compound	space group	case	functional	result
orthorhombic RbNa2H3	Immm	+1.5% uniaxial strain along [001], other dimensions held	r2SCAN	theoretical VBM–CBM gap 3.53 eV
SrHfP2O8	P-3	-	HSE06	theoretical E_g (direct) 6.175 eV; directionally averaged hole effective mass (harmonic mean) 2.015 m₀; Hill shear modulus 40.27 GPa; aggregate Young's modulus Y (VRH) 100.7 GPa; stiffness matrix element C11 151.1 GPa; stiffness matrix element C12 68.54 GPa
Tl2SnZn2Te4	C2/m	-	LDA	heat of formation -0.22 eV atom⁻¹
tetragonal BePbGe2P4	I-4	-	MS0	heat of formation 0.08 eV atom⁻¹